Computed values

ferroelectric orthorhombic (Pca2_1) ZrO₂(001) sandwiched between CoAl(110) electrodes under short-circuit conditions (8 cation planes thick, CsCl-type CoAl strained to fit the film, abrupt single-domain model, polarization counted from cubic fluorite, at the interface that the polarization points toward) was studied in r²SCAN+rVV10 (remark: not checked against measurements; the electrode is strained by up to 6.5%; the film reconstructed here), where its areal density of contacts from the film's O to the electrode's Al equals 2.5 per nm², its shortest length of contacts from the film's O to the electrode's Al equals 1.92 Å, its mean length of contacts from the film's O to the electrode's Al equals 1.92 Å, its areal density of contacts from the film's O to the electrode's Co equals 5.0 per nm², its shortest length of contacts from the film's O to the electrode's Co equals 2.02 Å and its mean length of contacts from the film's O to the electrode's Co equals 2.03 Å.

Within r²SCAN+rVV10, a shorted capacitor of polar (Pca21) Hf0.5Zr0.5O2 (001) between Al(111) electrodes (8 cation planes thick, ordered alloy, fcc Al strained to fit the film, abrupt single-domain model, polarization counted from cubic fluorite, at the interface that the polarization points toward) (remark: not checked against measurements; the electrode is strained by up to 6.9%) is found to have an areal density of contacts from the film's O to the electrode's Al of 7.6 per nm², a shortest length of contacts from the film's O to the electrode's Al of 1.88 Å, a mean length of contacts from the film's O to the electrode's Al of 1.89 Å, an areal density of contacts from the film's Hf to the electrode's Al of 15.1 per nm², a shortest length of contacts from the film's Hf to the electrode's Al of 2.95 Å and a mean length of contacts from the film's Hf to the electrode's Al of 3.10 Å.